- monoclinic HfO2 (P2_1/c, no. 14), titanium dopant on a hafnium site (Ti_Hf), total magnetic moment 0 μB for q = 0 and 1 μB for q = -1: r²SCAN (remark: such energies were too low in their lab check) vertical PL energy, conduction band electron captured by the defect at q = 0 0.37 eV, vertical photoionisation energy for electron release from charge state -1 2.17 eV
- β-Si3N4 (P63/m), interstitial C, net spin 1 μB at charge +1 and 2 μB at charge 0, in a metastable form at charge +1: DD-r2SCAN (remark: such values missed their lab check) vertical PL energy, conduction band electron captured by the defect at q = +1 2.65 eV, vertical hole photoionization energy of the defect in charge state +1 4.30 eV
- α-quartz SiO2 (P3_221, no. 154), complex formed by a magnesium dopant on a silicon site and a hydrogen interstitial (Mg_Si–H_i), total magnetic moment 1 μB for q = +2 and 0 μB for q = +1: r²SCAN (remark: it has rearranged away from the named sites; the same atoms are lower as another defect; one charge would lose its carrier to a band; such energies were too low in their lab check) vertical PL energy, conduction band electron captured by the defect at q = +2 5.57 eV, vertical hole photoionization energy of the defect in charge state +2 1.03 eV